1. ErReO5 (space group No. 82): PBE0 ε(0) 4.8
2. SrAuAl4 (space group No. 63), (001)-oriented surface: r2SCAN meta-GGA electron work function 3.99 eV
3. InCTe (space group No. 187), temperature: 300: r²SCAN+rVV10 (remark: without scattering by electrons) maximum directional lattice thermal conductivity at room temperature from the Boltzmann transport equation with r2SCAN 83.84 W m-1 K-1, κL (avg., isotopically pure, 300 K, r2SCAN-BTE) 62.43 W m-1 K-1, κph,a (300 K, r2SCAN BTE) 83.84 W m-1 K-1, lattice thermal conductivity along the b axis at room temperature (BTE, r2SCAN) 83.84 W m-1 K-1, lattice thermal conductivity κL in the c direction at room temperature from the phonon BTE with the r2SCAN functional 0.70 W m-1 K-1
4. TlAl3Te5 (space group No. 198): r2SCAN meta-GGA magnetization M 0.00 Bohr magnetons per atom
5. LiTiOF (space group Pc): r2SCAN meta-GGA largest local moment 1.02 μ_B, saturation magnetization 0.00 T, min(E_non-FM) − EFM -143 meV per magnetic atom
6. Fe9Ga2Ge3Te8 (space group P-6m2): r2SCAN meta-GGA cell volume per atom 22.4 Å³/atom
7. Mg6Ge2C3 (space group No. 12), temperature: 300: r2SCAN meta-GGA lattice thermal conductivity κL in the c direction at room temperature from the phonon BTE with the r2SCAN functional 2.94 W m-1 K-1
8. Sc2In8O11 (space group No. 87), temperature: 900, bands: hse06, carriers: electrons, doping: 19: perturbation theory (r²SCAN) clamped-ion permittivity ε∞ used for AMSET transport calculations 4.6